Computed values

r2SCAN on r2SCAN+rVV10 geometries gives a surface Co atom (bonded to H and 9 Co; level with the adsorbate-free surface's top heavy atom; one of 2 alike) beside the adsorbed product of the step OMe* → H2C=O* + H* (earlier: OMe is adsorbed alone) on bare Co(0001) (coverage 1.19 per nm²) (remark: the product may have lower forms) a Bader charge of Co (ground state) of 0.08 e, a Bader charge of Co (with the core hole, counting its charge) of -0.05 e, a local spin moment of Co (ground state) of 1.84 μB and a local spin moment of Co (with the core hole) of 0.48 μB. r2SCAN predicts that cobalt interstitial in amorphous LaAlO₃ (charge state +1, averaged over the lowest-energy site in each cell) (remark: a learned potential made the glass) has a Bader charge of Co of 0.70 e and a net spin moment of 2 μB. r2SCAN predicts that Si-site Co (Co(Si)) in Pd₂Si (palladium silicide) [P6̄2m] (energetically preferred site among the inequivalent ones) has a Bader charge of Co of 0.39 e, a magnetic moment of Co of 2.08 μB, a relaxation volume of 3.5 Å³, a shortest Co-Si distance of 2.50 Å and a shortest Co-Pd distance of 2.51 Å. r2SCAN predicts that cobalt interstitial in amorphous Nb₂O₅ (net charge +2, mean of the cells) (remark: a learned potential made the glass) has a Bader charge of Co (at the start of migration) of 1.42 e, a net spin moment (at the start of migration) of 3 μB, a distance from Co to its nearest atom (at the start of migration) of 1.97 Å and a strain energy of the glass (at the start of migration) of 1.67 eV. r2SCAN predicts that an extra Co atom in amorphous SiO₂ with one OH group per six Si (charge state +3, averaged over the lowest-energy site in each cell) (remark: the glass is a bond-switching model; charge or spin leaves the guest in some cells) has a Bader charge of Co of 1.64 e and a net spin moment of 4 μB. r2SCAN on r2SCAN+rVV10 geometries predicts that a Co atom (bonded to 7 C, and to Si of the surface) of intact adsorbed CoCp(CO)2 on clean (0001) surface of β-Si₃N₄ (adsorbed at a surface density of 0.67 × 10¹⁴ per cm²) (remark: the surface is metastable, as it has a lower form) has a Bader charge of Co (ground state) of 0.34 e, a Bader charge of Co (with the core hole, counting its charge) of 0.19 e and an adsorbate's gain of Bader electrons with the core hole (which overstates the charge transfer) of 0.53.